| crystal | symmetry | system | functional | remark | result |
|---|---|---|---|---|---|
| monoclinic PbCd3S4 | Cm, #8 | (010)-oriented surface, film 4.2 angstroms in thickness | HSE06 | - | mean distance to the nearest neighbour 2.490 Å; distance between the film's outermost nuclei 3.083 Å; shortest distance between two atoms 2.450 Å |
| Rh4Pd | - | (001) film, about 14 Å thick ({110} on the underlying cubic axes), with Ir for the outermost Rh | PBEsol | - | mean distance to the nearest neighbour 2.599 Å; height between the outermost atoms 11.90 Å; distance from a replaced site to the nearest atom of the rest of the film 2.550 Å |
| hexagonal La3NiIn3Ge2 | P-62m, #189 | (10-10)-oriented surface, film 6.5 angstroms in thickness | r2SCAN | - | mean distance to the nearest neighbour 2.875 Å; distance between the film's outermost nuclei 5.083 Å; shortest distance between two atoms 2.780 Å |
| orthorhombic Cr2Pd6Ni | Fmmm, #69 | (010)-oriented surface, film 11.1 angstroms in thickness | PBEsol | not the ground state | mean distance to the nearest neighbour 2.545 Å; distance between the film's outermost nuclei 9.044 Å; shortest distance between two atoms 2.508 Å |
| monoclinic Pb5SSe3Te | Cm, #8 | (010)-oriented surface, film 6.5 angstroms in thickness | HSE06 | - | mean distance to the nearest neighbour 2.753 Å; distance between the film's outermost nuclei 4.723 Å; shortest distance between two atoms 2.499 Å |
| orthorhombic ScZr2In3 | Cmmm, #65 | (010)-oriented surface, film 13.3 angstroms in thickness | r2SCAN | - | mean distance to the nearest neighbour 3.108 Å; distance between the film's outermost nuclei 11.41 Å; shortest distance between two atoms 3.079 Å |
| trigonal Ca3Mg4Y2 | P-3m1, #164 | (0001)-oriented surface, film 10.2 angstroms in thickness | r2SCAN | - | mean distance to the nearest neighbour 3.296 Å; distance between the film's outermost nuclei 8.905 Å; shortest distance between two atoms 3.257 Å |
| monoclinic Lu2Ge2O7 | C2/m, #12 | (110)-oriented surface, film 16.1 angstroms in thickness | HSE06 | - | mean distance to the nearest neighbour 1.822 Å; distance between the film's outermost nuclei 15.22 Å; shortest distance between two atoms 1.726 Å |
| orthorhombic Ag7Zn2Ga2 | Imm2, #44 | (010)-oriented surface, film 17.6 angstroms in thickness | r2SCAN | - | mean distance to the nearest neighbour 2.680 Å; distance between the film's outermost nuclei 16.35 Å; shortest distance between two atoms 2.640 Å |
| tetragonal Au6AgIn2 | P42/mnm, #136 | (100)-oriented surface, film 17.8 angstroms in thickness | PBEsol | - | mean distance to the nearest neighbour 2.846 Å; distance between the film's outermost nuclei 16.48 Å; shortest distance between two atoms 2.757 Å |
| orthorhombic AcBr2I | Cmcm, #63 | (100)-oriented surface, film 9.6 angstroms in thickness | HSE06 | - | mean distance to the nearest neighbour 3.109 Å; distance between the film's outermost nuclei 7.522 Å; shortest distance between two atoms 3.031 Å |
| InSiS3 | - | sheet | HSE06 | - | mean distance to the nearest neighbour 2.239 Å; height between the outermost atoms 3.344 Å; lattice constant a 6.212 Å; mean distance from S to its nearest neighbour 2.132 Å |
| SrY4Se5 | C2/m | (110) surface, 7.7 Å film | r2SCAN | - | mean distance to the nearest neighbour 2.780 Å; distance between the film's outermost nuclei 7.066 Å; shortest distance between two atoms 2.708 Å |
| hexagonal Y3IrNi2Al3 | P-62m, #189 | (10-10)-oriented surface, film 6.0 angstroms in thickness | r2SCAN | - | mean distance to the nearest neighbour 2.616 Å; distance between the film's outermost nuclei 4.818 Å; shortest distance between two atoms 2.515 Å |
| tetragonal SrCrNiP2 | I-4m2, #119 | (100)-oriented surface, film 7.6 angstroms in thickness | PBEsol | doubtful | mean distance to the nearest neighbour 2.372 Å; distance between the film's outermost nuclei 5.999 Å; shortest distance between two atoms 2.146 Å |
| cubic Mg3Ga | Pm-3m, #221 | (111)-oriented surface, film 10.0 angstroms in thickness | r2SCAN | - | mean distance to the nearest neighbour 2.997 Å; distance between the film's outermost nuclei 7.679 Å; shortest distance between two atoms 2.966 Å |
| tetragonal Ti4MoC4 | I4/m, #87 | (100)-oriented surface, film 10.1 angstroms in thickness | r2SCAN | - | mean distance to the nearest neighbour 2.034 Å; distance between the film's outermost nuclei 9.500 Å; shortest distance between two atoms 1.944 Å |
| Sc2Zn2Sn | P4/mbm | (100) surface, 6.8 Å film | r2SCAN | - | mean distance to the nearest neighbour 2.672 Å; distance between the film's outermost nuclei 5.428 Å; shortest distance between two atoms 2.478 Å |
| tetragonal ScAlGe | P4/nmm, #129 | (100)-oriented surface, film 3.9 angstroms in thickness | r2SCAN | - | mean distance to the nearest neighbour 2.651 Å; distance between the film's outermost nuclei 2.264 Å; shortest distance between two atoms 2.607 Å |
| K2NaNbO4 | I-4 | (100) surface, 5.7 Å film | PBEsol | - | mean distance to the nearest neighbour 2.077 Å; distance between the film's outermost nuclei 3.439 Å; shortest distance between two atoms 1.849 Å |
| tetragonal Ti5In4Al | P4/mmm, #123 | (101)-oriented surface, film 5.8 angstroms in thickness | r2SCAN | - | mean distance to the nearest neighbour 2.746 Å; distance between the film's outermost nuclei 5.721 Å; shortest distance between two atoms 2.602 Å |
| tetragonal FePd2Au | P4/mmm, #123 | (110)-oriented surface, film 5.9 angstroms in thickness | PBEsol | - | mean distance to the nearest neighbour 2.608 Å; distance between the film's outermost nuclei 4.081 Å; shortest distance between two atoms 2.501 Å |
| LaRuSn | C2/m | (001) surface, 14.9 Å film | r2SCAN | - | mean distance to the nearest neighbour 2.539 Å; distance between the film's outermost nuclei 13.33 Å; shortest distance between two atoms 2.387 Å |
| Mg4IrCu2 | - | (0001) film, about 14 Å thick (on the ordered crystal's own axes), with In for the outermost Mg | PBEsol | - | mean distance to the nearest neighbour 2.624 Å; height between the outermost atoms 12.48 Å; distance from a replaced site to the nearest atom of the rest of the film 2.720 Å |
| ZrIn3 | I4/mmm | (100) surface, 10.6 Å film | r2SCAN | - | mean distance to the nearest neighbour 3.024 Å; distance between the film's outermost nuclei 8.767 Å; shortest distance between two atoms 2.960 Å |
| tetragonal BaMg2As2 | I4/mmm, #139 | (100)-oriented surface, film 17.2 angstroms in thickness | HSE06 | - | mean distance to the nearest neighbour 2.771 Å; distance between the film's outermost nuclei 15.44 Å; shortest distance between two atoms 2.507 Å |
| rhombohedral Ca3N2 | R-3c, #167 | (10-10)-oriented surface, film 7.1 angstroms in thickness | r2SCAN | - | mean distance to the nearest neighbour 2.250 Å; distance between the film's outermost nuclei 5.262 Å; shortest distance between two atoms 2.182 Å |
| ZrTiS2Se2 | P2/m | sheet, 1 layer | r²SCAN+D3(BJ) | - | mean distance to the nearest neighbour 2.511 Å; height between the outermost atoms 3.224 Å; lattice constant a 3.604 Å; lattice constant b 6.250 Å |
| tetragonal LaSc2Ni | P4/mmm, #123 | (110)-oriented surface, film 6.9 angstroms in thickness | r2SCAN | - | mean distance to the nearest neighbour 2.800 Å; distance between the film's outermost nuclei 5.034 Å; shortest distance between two atoms 2.535 Å |
| tetragonal UFe2Si2 | I4/mmm, #139 | (100)-oriented surface, film 7.8 angstroms in thickness | PBEsol | doubtful | mean distance to the nearest neighbour 2.356 Å; distance between the film's outermost nuclei 6.209 Å; shortest distance between two atoms 2.181 Å |
| monoclinic PtPd8As2 | C2/m, #12 | (110)-oriented surface, film 11.5 angstroms in thickness | r2SCAN | - | mean distance to the nearest neighbour 2.460 Å; distance between the film's outermost nuclei 11.07 Å; shortest distance between two atoms 2.395 Å |
| trigonal Ta4Nb5 | P-3m1, #164 | (10-10)-oriented surface, film 16.1 angstroms in thickness | r2SCAN | - | mean distance to the nearest neighbour 2.748 Å; distance between the film's outermost nuclei 14.59 Å; shortest distance between two atoms 2.554 Å |